KTe3O6F [R-3], (10-11) surface, ending in O over Te2O2F, from the bulk band edges by HSE06 → electron affinity 3.16 eV
As7Ga8Sb (100) surface [F-43m, no. 216], terminated by half a plane of Ga over SbAs3, from the bulk band edges by r²SCAN → electron affinity 4.14 eV
Zn2GeSiN4 [P21], (001) surface, ending in N over ZnGe, from the bulk band edges by r²SCAN → electron affinity 3.31 eV
Ba4HfO12Ti3 (110) surface [I4mm, no. 107], terminated by half a plane of O over Ba2HfTiO2, from the bulk band edges by HSE06 → electron affinity 3.31 eV